With DFT (r2SCAN), we obtain for delta′-niobium mononitride (P6₃/mmc, No. 194) a color coordinate difference a* − b* of 5.9. Calculations on Nb₃Cu₂ (I4/mmm, No. 139) with DFT (r2SCAN) yield a formation energy of 0.0 eV atom⁻¹. With G₀W₀@r2SCAN (with r2SCAN's spin-orbit coupling added), we obtain for RbTiTaO₅ (Pnma, No. 62) a computed lowest direct energy gap at the G0W0 level including spin–orbit interaction of 5.51 eV and a computed minimum direct gap minus fundamental gap from G0W0 with spin-orbit coupling of 0.15 eV. With DFT (r2SCAN), we obtain for Ho3S4 (Cmmm) a D_calc of 6.31 g/cm^3, an energy relative to competing phases of 10 meV/atom and a total density of states (TDOS) at EF of 0.22 per eV per atom. With r2SCAN+U, we obtain for a (0001)-oriented surface of MgNi₄O₈ (R-3m, No. 166) (remark: may be polar) a γ_surf of 1.4 J m⁻². Calculations on Sc5Pd4Si6 (Immm) with r2SCAN+rVV10, from the optical spectrum yield a plasma frequency ωp of the free electrons of 2.25 eV. With HSE06, without spin-orbit coupling, we obtain for Dy9Al5S21 (R3) (wavelength: 270, thickness: 2000, diameter: 80, bias: 5, gap: HSE06, bands: semilocal) (remark: 4f levels left out) a computed bandgap of the photodiode absorber of 3.31 eV. Calculations on Sc₃Hf₂N₄ (P-3m1, No. 164) with rev-vdW-DF2 yield a volume per atom of 13 A^3/atom.